The reaction Al (adatom) + In (top layer) → Al (top layer) + In (adatom) (an adatom's exchange into the top layer) on clean (110) face of InAs (surface cell area 1.57 nm²) was studied in r²SCAN+rVV10 (remark: its electronic state is in doubt), where its ZPE contribution to the activation energy equals -0.01 eV and its ZPE(final state) − ZPE(initial state) equals 0.01 eV.
Within HSE06 on r²SCAN+rVV10 geometries, N impurity replacing O at the 180° DW on (010) in the polar o-phase (Pca2_1) of HfO2 (with the tetragonal pattern reversed and the polar layers in register, which is locally Pbca, at +1% biaxial strain across the polar axis, charge -1, defect at (0.25, 0.25, 0.25) of the non-polar parent's cell, 4-fold O site, one defect per 53 Å² of wall, wall moving with oxygen crossing the cation plane) (remark: not checked against measurements; uncorrected for its images' field, which can attract the wall) is found to have an energy barrier for the DW to step through the point defect, easy direction of motion of 0.990 eV, an energy barrier for the domain wall to step through the defect in the harder direction of 1.016 eV, a largest overall uphill energy for the domain wall to get past the defect, easier of the two directions of 1.063 eV and an overall DW propagation barrier across the defect site (harder direction) of 1.091 eV.
Within B2GP-PLYP-D3(BJ)//ωB97X-D3(BJ), the gas-phase dissociative ionization e⁻ + HfCp(OH)2 → HfCp(OH)⁺ + OH + 2 e⁻ (remark: not checked against measurements) is found to have a thermochemical threshold at 0 K of 11.57 eV.
An O atom (neighbours Zn at 1.86 Å (which has 3 O), In at 2.19 Å (5 O), In at 2.28 Å (5 O), In at 2.47 Å (6 O); 3.86 Å from the defect) at an O vacancy (charge 0; the missing O was bonded to 3 In and 1 Ga; nearest metals In at 1.5 Å, In at 1.9 Å, Ga at 2.4 Å, In at 2.8 Å and Zn at 3.2 Å) in In-Ga-Zn oxide (amorphous, 2:1:1 metal atomic ratio) was studied in LAK with a full core hole on r²SCAN geometries (remark: such values missed their lab check; a learned potential made the glass; includes a lasting rearrangement of the glass), where its O K-edge onset energy relative to that of the same atom in the defect-free cell equals 0.24 eV and its ΔE_centroid (O K-edge XAS, relative to the same atom without the defect) equals -0.50 eV.
bilayer InSe (parallel orientation) at sliding coordinate 0.5 (0 = AbbA BccB, 1 = AbbA CaaC) (out-of-plane pressure of 0.5 GPa, stacking labeled bottom to top, anions in uppercase) was studied in HSE06-D3(BJ) on r²SCAN+rVV10 geometries (remark: not checked against measurements; sensitive to the layer spacing, which this method didn't relax), where its energy (enthalpy) relative to AbbA BccB stacking equals 34.62 meV per unit cell.
Within RPBE + harmonic transition-state theory on rescaled r²SCAN geometries and vibrations, P_i migration in AlNi in Pm-3m (remark: not checked against measurements; most of the impurity would be trapped at vacancies, so a measured diffusivity would be lower) is found to have a log10 diffusivity (m²/s, T = 100 °C) of -10.1, a log10 diffusivity (m²/s, T = 400 °C) of -8.8, a log10 diffusivity (m²/s, T = 800 °C) of -8.3, a diffusion activation energy Q (from the slope of the Arrhenius plot at 400 °C) of 0.19 eV and a log10 of the diffusion pre-exponential factor D_0 (m²/s) at 400 °C of -7.4.
An Er-on-Zn substitution (ErZn) in wurtzite OZn (growth conditions Δμ_Er = 0 eV and Δμ_Zn = 0 eV, measured from the elemental solids or gases) was studied in r²SCAN with HSE06 band edges + a hydrogenic model with r²SCAN's band mass (remark: the guest's 4f shell is frozen; not checked against measurements), where its formation energy at the VBM for charge state 0 equals -3.67 eV.
Within ωB97M-V//r²SCAN+rVV10, the reaction Al* + 3 F* + H(Me2amd)(g) → Al vacancy + AlF2(Me2amd)(g) + HF(g) (Me2amd = N,N'-dimethylacetamidinate) at a top Al atom (originally bonded to 5 F) on 5-coordinate surface site on α-AlF3(01-12) (surface unit cell of 1.92 nm²) (remark: r2SCAN+rVV10 missed its lab check on which materials etch) is found to have an overall reaction energy, normalised to the number of atoms removed of 5.07 eV.
An isolated 0.43 nm thick (112) slab of PTa in I4_1md (Ta-terminated upper face, dissimilar lower face, 4 atomic layers) was studied in r²SCAN, where its relaxed d_1,2 (top layer = 1, negative for inverted layer order) equals -0.338 Å, its geometry-optimised interlayer separation (layers 2 and 3 from the top) equals 1.871 Å and its geometry-optimised interlayer separation (layers 3 and 4 from the top) equals 0.894 Å.
A H–N defect pair (H_i–N_S) in tungstenite (S2W) in P6_3/mmc (2H polytype, experimental lattice constants, charge state 0) was studied in r²SCAN (remark: such values missed their lab check, which had only other elements), where its W 4f binding-energy shift from the defect-free crystal in the initial-state approximation (average of 3 atoms 2.4 Å from the defect center) equals 0.05 eV, its S 2p binding-energy shift from the defect-free crystal in the initial-state approximation (average of 6 atoms 3.1 Å from the defect center) equals -0.05 eV, its initial-state S 2p core-level binding energy shift relative to the pristine crystal for an atom 3.2 Å from the defect center equals -0.04 eV, its S 2p binding-energy shift from the defect-free crystal in the initial-state approximation (average of 3 atoms 3.5 Å from the defect center) equals 0.04 eV and its initial-state W 4f core-level binding energy shift relative to the pristine crystal for an atom 4.0 Å from the defect center equals -0.04 eV.
The reaction O-SiH2(NHtBu)* + NH3 → O-SiH2(NH2)* + tBuNH2 (co-reactant's ligand exchange; following O-H* + SiH2(NHtBu)2 → O-SiH2(NHtBu)* + tBuNH2; the grafted Si is bonded to one O of the surface) on α-cristobalite SiO2(101) with 4.9 single silanols per nm² (1.63 nm² cell) was studied in r²SCAN+rVV10 (remark: not checked against measurements), where its adsorption energy before reaction (negative if bound) equals -0.68 eV, its net reaction energy including product desorption, from separated reactants to separated products equals 0.42 eV and its reaction energy at the most stable site found, from separated reactants to separated products equals 0.15 eV.
the K + Sr system (two neutral atoms in free space) (pair energy minus the sum of the isolated-atom energies, lowest state found) was studied in scalar-relativistic Hartree-Fock (remark: not checked against measurements), where its potential energy of interaction with the atoms 0.6 Å apart equals 776.3 eV, its potential energy of interaction with the atoms 0.7 Å apart equals 493.6 eV, its potential energy of interaction with the atoms 0.8 Å apart equals 327.7 eV, its potential energy of interaction with the atoms 0.9 Å apart equals 219.8 eV, its potential energy of interaction with the atoms 1 Å apart equals 148.4 eV and its potential energy of interaction with the atoms 1.1 Å apart equals 104.7 eV.